DFT results

Compound  Case  Functional  Remark  Result
hydroxylated (101) face of α-cristobalite SiO₂ with 4.9 OH nm⁻² present as single silanols  band of the O-H stretch of weakly hydrogen-bonded OH bonded to Si (one mode per cell) at the reacting site before the step O-SiMe3* + InMe3 → O-InMe2* + SiMe4 (earlier: SiMe3(NMe2) binds at O-H and loses NMe2 as HNMe2), 1.6 nm² cell  rev-vdW-DF2  -  d_avg of the bonds involved in the stretching mode 0.976 Å
CH₂CHCHCH₂* on the Si-terminated hexagonal MoSi₂(101̄1) surface  -  optB88-vdW//rev-vdW-DF2  the same calculation in rev-vdW-DF2 missed its lab check on binding energies  harmonic Gibbs free energy of adsorption at 10 Pa and 200 °C -0.14 eV; harmonic Gibbs free energy of adsorption at 10 Pa and 300 °C 0.15 eV; harmonic Gibbs free energy of adsorption at 10 Pa and 400 °C 0.43 eV
amorphous In-Ga-Zn-O (In:Ga:Zn = 3:2:1)  In atom (bonded to 5 O; 2.51 Å from the defect) at interstitial H (charge +1; as a hydroxyl; nearest metals In at 2.3 Å, In at 2.5 Å, In at 2.6 Å, Zn at 2.7 Å and In at 2.8 Å)  HSE06 on r2SCAN geometries  such values missed their lab check, which had only other elements; a learned potential made the glass  nuclear quadrupole interaction constant C_Q(¹¹⁵In) -132 MHz
a Ga vacancy near the interface of Al2O3 on As-terminated In0.5Ga0.5As(001)  8.3 Å into the In0.5Ga0.5As from interface 1, the upper As-terminated (001) face of In0.5Ga0.5As against Al2O3, at a site bonded to 4 As, Fermi level at the VBM of In0.5Ga0.5As, against α-Ga  HSE06  one site in one model; the defect moves or rebonds away from this site; not converged with the cell's size; a hybrid's energy for a metal is a doubtful reference; not checked against measurements  formation energy for a defect charge of +1 2.54 eV